Calculated properties

At the BEEF-vdW level, a V_S^{0} center (site 4 of 4) in orthorhombic ZnCd4S4Te (Imm2) (30-atom cell, from the pure elements) (remark: doubtful: it includes the strain energy of another functional's geometry) shows a ΔEf of 2.35 eV.